When C (diamond, Fd-3m) is measured, the defect level below the conduction band is 1.57 eV (for N, substitutional donor) and the defect level below the conduction band is 1.7 eV (for N, donor). We ran DD-RSH-CAM on N on a lattice site (NC) in cubic diamond (carbon) (remark: this method missed its lab check) and found that its transition level above valence band (+1/0) is 3.61 eV, its transition level below conduction band (+1/0) is 1.95 eV, its transition level above valence band (0/-1) is 4.73 eV and its transition level below conduction band (0/-1) is 0.83 eV.

When Si-site Pd (PdSi) in 4H-carborundum (h configuration on the Si sublattice, M(q = 0) = 2 μ_B, M(q = -1) = 3 μ_B) is calculated with DFT (r2SCAN) (remark: this method missed its lab check), the transition level above valence band (0/-1) is 1.22 eV and the transition level below conduction band (0/-1) is 1.39 eV.

When a vacancy on the Sn site of free-standing puckered single-layer SnS is calculated with rev-vdW-DF2 (remark: an unsure charge correction; such values missed their lab check), the transition level above valence band (+2/0) is -0.28 eV, the transition level below conduction band (+2/0) is 1.79 eV and the transition level relative to the vacuum level (+2/0) is -5.07 eV.

We ran DD-r2SCAN on C on O's site next to interstitial H in monoclinic HfO2 (space group P21/c) (on the O site with 4 Hf neighbours at a mean 2.20 Å, net spin 1 μB at charge -2 and 0 μB at charge -3) (remark: one charge is never the lowest (negative U); the pair isn't bound at some charges) and found that its transition level above valence band (-2/-3) is 3.70 eV and its transition level below conduction band (-2/-3) is 2.88 eV.

We ran DFT (r2SCAN) on an Al-on-As antisite (AlAs) in B3 aluminium arsenide (lowest-energy configuration for each charge state) (remark: not checked against measurements) and found that its transition level above valence band (0/-1) is 0.98 eV, its pressure coefficient of the transition level's height above the valence band (0/-1) is 7 meV/GPa and its pressure coefficient of the transition level's depth below the conduction band (0/-1) is -26 meV/GPa.

When Ta at an interstitial site (Taᵢ) in anatase titanium(IV) oxide is calculated with r2SCAN with HSE06 band edges (remark: a lower state may be missing; spin-orbit coupling matters here, and is left out; less sure for a partly filled d or f shell; an unsure finite-size correction; the host's gap is unsure), the transition level above valence band (+5/+3) is 3.19 eV and the transition level below conduction band (+5/+3) is 0.44 eV.

We ran DFT (r2SCAN) on the Si–N complex (SiGa–NO) in beta-gallia (lowest-energy configuration for each charge state) (remark: the pair may not be bound; its two charges lie on unlike sites or axes; not checked against measurements) and found that its transition level above valence band (+1/0) is 1.16 eV, its pressure coefficient of the transition level's height above the valence band (+1/0) is -2 meV/GPa and its pressure coefficient of the transition level's depth below the conduction band (+1/0) is 47 meV/GPa.

We ran rev-vdW-DF2 on carbon adatom on a free-standing trigonal-prismatic (2H) WSe₂ monolayer (remark: the same atoms are lower as another defect; such values missed their lab check) and found that its transition level above valence band (0/-1) is 1.54 eV, its transition level below conduction band (0/-1) is 0.06 eV and its transition level relative to the vacuum level (0/-1) is -3.78 eV.

When fluorine adatom on free-standing single-layer 1T-ZrSe₂ is calculated with r2SCAN+rVV10 (remark: a shallow level, mostly set by the cell's size; depends on the cell's size; such values missed their lab check), the transition level above valence band (0/-1) is 0.16 eV, the transition level below conduction band (0/-1) is 0.69 eV and the transition level relative to the vacuum level (0/-1) is -5.83 eV.

When Sb-site Cl (ClSb) in zincblende indium monoantimonide is calculated with HSE06 + a hydrogenic model with r2SCAN's band mass (remark: an unsure finite-size correction; spin-orbit coupling matters here, and is left out; this method missed its lab check), the transition level above valence band (+2/+1) is 0.36 eV, the transition level below conduction band (+2/+1) is 0.00 eV, the transition level above valence band (+1/0) is 0.36 eV and the transition level below conduction band (+1/0) is 0.00 eV.

When interstitial O (Oᵢ) in alpha-aluminium oxide (μ_tot(q = +1) = 1 μB, μ_tot(q = 0) = 0 μB) is calculated with hybrid DFT (HSE06), the transition level above valence band (+1/0) is 1.23 eV and the transition level below conduction band (+1/0) is 6.89 eV.

When iron adatom on a free-standing trigonal-prismatic (2H) WS₂ monolayer is calculated with r2SCAN+rVV10 + spin-orbit coupling (remark: such values missed their lab check), the transition level above valence band (+1/0) is 0.79 eV, the transition level below conduction band (+1/0) is 0.92 eV and the transition level relative to the vacuum level (+1/0) is -4.93 eV.

We ran G₀W₀@r2SCAN + r2SCAN relaxation energies on Ge-site Pt (PtGe) in zincblende Ge₀.₅Si₀.₅ (remark: spin-orbit coupling matters here, and is left out; less sure for a partly filled d or f shell; a charge may not be stable; not converged with the cell's size; not checked against measurements) and found that its transition level above valence band (-1/-2) is 1.14 eV.

We ran rev-vdW-DF2 on monolayer puckered SnSe (free-standing) containing C_Se (remark: an unsure charge correction; its spin or shape changed in this method; such values missed their lab check) and found that its transition level above valence band (+2/0) is -0.29 eV, its transition level below conduction band (+2/0) is 1.30 eV and its transition level relative to the vacuum level (+2/0) is -4.83 eV.

When Si-site Gd (GdSi) in zircon-type ZrSiO₄ is calculated with DD-RSH-CAM (remark: this method missed its lab check; 4f levels left out), the transition level above valence band (+2/+1) is 2.29 eV and the transition level below conduction band (+2/+1) is 5.68 eV.

Experiment gives Si (Fd-3m) a defect level below the conduction band of 170 meV (for Er, donor, Er-related defect, thermal activation energy of photocurrent, junction photocurrent spectroscopy). We ran hybrid DFT (HSE06) on Er on a lattice site (ErSi) in diamond cubic elemental silicon (space group Fd-3m) (remark: not converged with the cell's size; a charge may not be stable; not checked against measurements; 4f levels left out) and found that its transition level above valence band (+1/0) is 0.36 eV, its transition level below conduction band (+1/0) is 0.78 eV, its transition level above valence band (0/-1) is 0.56 eV and its transition level below conduction band (0/-1) is 0.59 eV.

We ran HSE06 on r2SCAN geometries on an extra Rh atom in hydrogenated amorphous silicon nitride (SiN:H) with 20% H (mean over cells' lowest sites) (remark: not checked against measurements; the glass is a bond-switching model) and found that its transition level above valence band (+1/-1) is 2.53 eV.

When the titanium adatom defect on an unsupported β-phase antimonene monolayer is calculated with r2SCAN+rVV10 (remark: such values missed their lab check), the transition level above valence band (+1/0) is 0.32 eV, the transition level below conduction band (+1/0) is 1.19 eV, the transition level relative to the vacuum level (+1/0) is -4.75 eV, the transition level above valence band (0/-1) is 1.17 eV, the transition level below conduction band (0/-1) is 0.33 eV and the transition level relative to the vacuum level (0/-1) is -3.90 eV.

When a single Mo impurity atom in H-free SiOC glass with 9% C (averaged over cells with only the lowest-energy site of each counted) is calculated with PBEsol on r2SCAN geometries (remark: not checked against measurements; the glass is a bond-switching model), the transition level above valence band (+3/+2) is 0.17 eV, the transition level above valence band (+2/+1) is 1.08 eV and the transition level above valence band (+1/0) is 2.21 eV.

We ran hybrid DFT (HSE06) on B on Al's site next to B on Al's site in wurtzite AlN (space group P63mc) (in its lowest form at each charge) (remark: the pair may not be bound; its two charges lie on unlike sites or axes; not checked against measurements) and found that its transition level above valence band (+1/0) is 1.27 eV, its pressure coefficient of the transition level's height above the valence band (+1/0) is -36 meV/GPa and its pressure coefficient of the transition level's depth below the conduction band (+1/0) is 80 meV/GPa.

We ran DFT (r2SCAN) on P on O's site in MgO (space group Fm-3m) (net spin 2 μB at charge +1 and 1 μB at charge 0) (remark: this method missed its lab check) and found that its transition level above valence band (+1/0) is 1.49 eV and its transition level below conduction band (+1/0) is 4.20 eV.

When substrate-free 1L 2H-MoTe₂ containing an intralayer Li interstitial is calculated with r2SCAN+rVV10 + spin-orbit coupling (remark: the same atoms are lower as another defect; such values missed their lab check), the transition level above valence band (+1/0) is -0.29 eV, the transition level below conduction band (+1/0) is 1.33 eV, the transition level relative to the vacuum level (+1/0) is -5.24 eV, the transition level above valence band (0/-1) is 0.93 eV, the transition level below conduction band (0/-1) is 0.11 eV and the transition level relative to the vacuum level (0/-1) is -4.01 eV.

We ran DFT (r2SCAN) on the O–Mg complex (Oᵢ–Mg_Zn) in InGaZnO₄ (indium gallium zinc oxide) (space group P2/m) (ordered cation distribution, stable (not metastable) configuration for each charge state) (remark: the pair may not be bound; one charge would lose its carrier to a band; not checked against measurements) and found that its transition level above valence band (+1/0) is -0.09 eV, its pressure coefficient of the transition level's height above the valence band (+1/0) is -13 meV/GPa and its pressure coefficient of the transition level's depth below the conduction band (+1/0) is 33 meV/GPa.

We ran hybrid DFT (HSE06) on Cl on Zr's site in free-standing monolayer ZrNCl (β) (remark: the same atoms are lower as another defect; such values missed their lab check) and found that its transition level above valence band (-1/-2) is 2.98 eV, its transition level below conduction band (-1/-2) is -0.09 eV and its transition level relative to the vacuum level (-1/-2) is -4.45 eV.